Calculated properties

* Mg₆ZnGa (space group Amm2, orthorhombic), In incorporated on the Ga sublattice (In_Ga), 1-in-8 replacement: BEEF-vdW density of states within about 0.4 eV of the Fermi level 0.387 states/eV per atom
* ZrCrGe (space group P31m, trigonal), neutral Zr monovacancy (V_Zr), 27-atom host supercell: HSE06 density of states within about 0.4 eV of the Fermi level 0.438 states/eV per atom, spin polarisation near the Fermi level -28.46 %, net spin moment of the cell 24.33 μB, largest spin moment on one atom 3.395 μB
* AgCu₄Al₃ (space group Pmma, orthorhombic), Au incorporated on the Ag sublattice (Au_Ag), 1-in-4 replacement: HSE06 density of states within about 0.4 eV of the Fermi level 0.195 states/eV per atom
* YCoSb₂ (space group P4/nmm, tetragonal), neutral H interstitial (Hᵢ), 32-atom host supercell: PBEsol density of states within about 0.4 eV of the Fermi level 0.562 states/eV per atom, spin polarisation near the Fermi level -4.49 %, net spin moment of the cell 6.155 μB, largest spin moment on one atom 0.842 μB